Simulation summary

A (111) thin film of rhodium metal (≈11 Å thick, Rh → Pd substitution at the outermost Rh sites) was studied in WC, where its average DOS within approximately ±0.2 eV of the Fermi level equals 1.230 states/eV per atom.
LaSi$_{2}$NbO$_{8}$ (space group I$\bar{4}$m2, #119) was studied in DFT-PBE, where its bulk modulus B equals 168 GPa.
Within PBE+D3, LuIn$_{3}$ (space group Pm$\bar{3}$m, #221) is found to have an average DOS within approximately ±0.2 eV of the Fermi level of 0.424 states/eV per atom.
Within MACE-MPA-0 (machine-learned potential), H$_{i}^{×}$ in MgZnAl$_{4}$O$_{8}$ (space group F$\bar{4}$3m, #216) (pure-element reservoirs, 28-atom supercell) is found to have an E$_{f}$ of 2.8 eV.